Simulation summary

| formula | case | theory | remark | ε(1+/0) − E$_v$ [eV] | E$_c$ − ε(1+/0) [eV] |
|---|---|---|---|---|---|
| 4H-carborundum | vacancy-S pair (V$_{\mathrm{Si}}$–S$_{\mathrm{C}}$), Si_h–C_k site pair, total magnetization 1 μ_B (q = +1) and 2 μ_B (q = 0) | DD-r2SCAN | the spin is unsure; may be a broken-symmetry spin state | 1.54 | 1.97 |